TlNpS$_{2}$Cl (P2$_{1}$/m) by r2SCAN+rVV10 => convex hull distance ΔE$_{hull}$ 62 meV atom⁻¹, cohesive energy (E$_{coh}$) 4.48 eV atom⁻¹, D$_{calc}$ 6.23 g/cm3, formation energy E$_{f}$ calculated with spin–orbit coupling (SOC) -1.498 eV atom⁻¹